| crystal | symmetry | case | functional | mobility of holes at 600 K by AMSET along the second-best axis [cm²/(V s)] | share of polar phonons in the pure crystal's scattering of holes at 600 K [%] | rate at which polar phonons scatter holes in the pure crystal at 600 K [per ps] | mobility with 10¹⁹ holes per cm³ at 600 K by AMSET [cm²/(V s)] | conductivity with 10¹⁹ holes per cm³ at 600 K by AMSET [S/cm] | peak power factor with holes at 600 K by AMSET along the best axis [μW/(cm K²)] |
|---|---|---|---|---|---|---|---|---|---|
| Tl2GeS3 | P-1 | temperature: 600, carriers: holes, doping: 19 | r²SCAN | 2 | 97 | 558.6 | 2 | 4 | 8.5 |